| compound | symmetry | case | functional | result |
|---|---|---|---|---|
| V-Cr-Pt compound VCrPt2 | P4/mmm | (1,1) superlattice | MACE-MPA-0 (machine-learned potential) | elastic constant C44 145.0 GPa; Poisson's ratio ν_H in the Hill approximation 0.244; longitudinal wave speed c_L in a polycrystal 4.918 km s⁻¹; shear sound speed (polycrystalline) 2.861 km s⁻¹; Debye characteristic temperature from elastic data 389.7 K |
| SrNiRuSi2 (strontium nickel ruthenium silicide) | I-4m2 | - | SevenNet-0 (machine-learned potential) | elastic constant C44 36.98 GPa; highest Γ-point phonon frequency of the simulation cell 360.0 cm^-1; Poisson's ratio ν_H in the Hill approximation 0.310; longitudinal wave speed c_L in a polycrystal 4.832 km s⁻¹; shear sound speed (polycrystalline) 2.535 km s⁻¹; Debye characteristic temperature from elastic data 322.5 K |